Calculated properties

TiPdSi2 [No. 123], +2% biaxial strain parallel to (001) / r2SCAN / out-of-plane strain ε⊥ for the (001) orientation -2.209 %
Sc2ZrPd [P4/mmm], +1% biaxial strain in the (001) plane / r2SCAN / out-of-plane strain ε⊥ for the (001) orientation -1.205 %
VCrFe4Pt18 [No. 139], -1.6% biaxial strain parallel to (001) / PBEsol (remark: not the ground state) / out-of-plane strain ε⊥ for the (001) orientation 1.784 %
Zr2Ta3NbN2 [P4mm], -0.8% biaxial strain in the (001) plane / r2SCAN / out-of-plane strain ε⊥ for the (001) orientation 0.756 %
HfAu5Zn4 [No. 123], +1% biaxial strain parallel to (001) / r2SCAN / out-of-plane strain ε⊥ for the (001) orientation -1.481 %
Y2Ni3MnGe4 [No. 115], -2.4% biaxial strain parallel to (001) / r2SCAN / out-of-plane strain ε⊥ for the (001) orientation 2.856 %
Sr3Ru2O7 [I4/mmm], -0.8% biaxial strain in the (001) plane / r2SCAN / out-of-plane strain ε⊥ for the (001) orientation 0.495 %
SbGaO2Se [P4mm], -0.75% biaxial strain in the (001) plane / HSE06 / out-of-plane strain ε⊥ for the (001) orientation 0.591 %
Ba2Ga3Al4Ge [P-4m2], +3% biaxial strain in the (001) plane / r2SCAN / out-of-plane strain ε⊥ for the (001) orientation -1.879 %
Ta4Ru2NiAl9 [P4mm], -1.5% biaxial strain in the (001) plane / r2SCAN / out-of-plane strain ε⊥ for the (001) orientation 2.065 %
Nb12MoW3 [No. 139], +0.5% biaxial strain parallel to (001) / r2SCAN / out-of-plane strain ε⊥ for the (001) orientation -0.536 %
LuNiGa5 [No. 123], +4.5% biaxial strain parallel to (001) / r2SCAN / out-of-plane strain ε⊥ for the (001) orientation -2.632 %